Computed values

1. orthorhombic intermetallic Ni<sub>5</sub>Al<sub>3</sub> (space group Cmmm), Ni vacancy, with the a axis shorter than b: RPBE + transition-state theory with r²SCAN vibrations (remark: the same calculation in r2SCAN missed its lab check on diffusion in compounds) base-10 logarithm of the b-axis defect diffusivity in cm²/s at 300 °C -12.2